DFT results

tetragonal Co₄GaSe₈ (space group No. 119), Te_Se (4-fold site), 1/16 substitution / DFT-LDA / density of states N(E) averaged over approximately E_F ± 0.4 eV 0.622 states/eV per atom